Computed values

Na₃NpO₆Sr₂ in C2/m; r2SCAN; site-resolved magnetic moment (Np): 1.83 μ_B
Cs3InCl4 in Cmcm; HSE06; calculated VBM–CBM gap: 3.95 eV
CrNpSe₄Tl₂ in P2/m; r²SCAN+rVV10; N(EF) with SOC: 0.39 per eV per atom
Ca2Ge2Bi in P4/mbm; r²SCAN+rVV10; unscreened Drude ħω_p: 3.84 eV; lowest of the three principal unscreened plasma energies: 3.57 eV; ħω of the lowest plasmon: 14.30 eV; LSPR quality factor −ε′/ε″ (λ = 633 nm): 0.04; solar-weighted absorptance of an optically thick sample: 45 %; visible light transmission (VLT) through a 10 nm film: 19 %
PtSiSb in P21/c; r²SCAN + spin-orbit coupling; SOC-induced valence-band spin splitting: 0.00 meV; coefficient α of the SOC-induced valence-band spin splitting: 0.00 eV Å; spin splitting of the conduction band: 0.00 meV; k-linear conduction-band spin-splitting coefficient: 0.00 eV Å
BiCuF6 in R-3; r2SCAN; effective mass of holes in the a–b plane: 0.93 m_0; c-axis hole mass mh,c: 1.3 m_0
La6Sn3N2 in I4/mmm; r2SCAN; EFG tensor eigenvalue Vzz for N: -0.56 ×10²¹ V/m²; N quadrupolar asymmetry parameter ηQ: 0.00; N quadrupolar coupling constant CQ (absolute value): 0.278 MHz; highest N NQR frequency: 0.209 MHz
Au₃BiPd₄ in I4/mmm; r2SCAN; average volume per atom: 17.2 Å³ per atom
TiNbMoMn in F-43m; r2SCAN; 3d-projected electron count per Mn site in the occupied bands: 5.7; occupied Mn 3d band center relative to the Fermi level: -2.37 eV
BrCa₂ClF₂ in P4mm; r²SCAN+rVV10; electron effective mass m*: 0.68 m_0
AlNbPtTi in Pmmm; r2SCAN; unscreened Drude ħω_p: 5.39 eV; lowest of the three principal unscreened plasma energies: 4.43 eV; ħω of the lowest plasmon: 18.81 eV; LSPR quality factor −ε′/ε″ (λ = 633 nm): 0.35; solar-weighted absorptance of an optically thick sample: 37 %; visible light transmission (VLT) through a 10 nm film: 29 %
NbVMo2 in Fm-3m; r2SCAN; reflectivity (450 nm): 59 %; reflectivity (550 nm): 61 %; reflectivity (633 nm): 59 %; reflectivity (650 nm): 59 %